Compound & Symmetry & System & Functional & Remark & Result & experiment \\
\hline
BaSrScAsO6 & F-43m, #216 & - & DFT (PBEsol) & - & frequency of the lowest Γ-point optical mode (negative values denote imaginary frequencies) 103.3 cm⁻¹; relative permittivity εr (electronic contribution, averaged over directions) 4.635; long-wavelength refractive index n∞ averaged over polarisation directions 2.153; birefringence Δn (ne − no) 0.000 & - \\
LiCa2NS & P4/mmm, #123 & - & PET-MAD-S 1.6+D3(BJ) (machine-learned potential) & without LO-TO splitting & ω_max(Γ) 678 cm⁻¹ & - \\
BaV2F6 & P-31m, #162 & - & M06-SX & not the ground state & highest spin moment of any atom 2.750 μ_B & - \\
Zr2RuSi2 & P4/mbm, #127 & - & DFT (PBEsol) & - & frequency of the lowest Γ-point optical mode (negative values denote imaginary frequencies) 67.44 cm⁻¹; e-ph resistivity at 300 K (I ∥ ab) 53.13 micro-ohm cm; phonon contribution to the c-axis resistivity at 300 K 39.21 micro-ohm cm; λe-ph 0.262; electron MFP at 300 K 7.375 nm & - \\
GaAlBN3 & Imm2, #44 & - & HSEsol & - & calculated energy band gap 4.11 eV & - \\
MoAl2 & Cmcm, #63 & - & hybrid DFT (HSE06) & - & calculated energy band gap 0.00 eV & MoAl2 (phase not stated): band gap = 0 eV (metallic, no gap) \\
Y3LuGa4 & Cm, #8 & - & MACE-MPA-0 (machine-learned potential) & - & volume per atom 23.7 Å3/atom & - \\
wolframite-type gallium orthotantalate & - & -0.5% strain applied along the [100] axis & DFT (r2SCAN) & - & calculated Eg (direct) 4.281 eV & - \\